DFT results

compound; case; theory; remark; iridium 5d content of the orbital containing the added electron in the rearranged negative ion [%]; carbon 2p content of the orbital containing the added electron in the rearranged negative ion [%]; iridium 6s content of the orbital containing the added electron in the rearranged negative ion [%]; spatial extent (rms radius) of the excess-electron orbital in the anion at its rearranged geometry [angstrom]
gaseous Ir(MeCp)(C4H6); name: (butadiene)(methylcyclopentadienyl)iridium; ωB97M-V//ωB97X-D3(BJ); the ion is at best metastable; 52; 34; 5; 1.9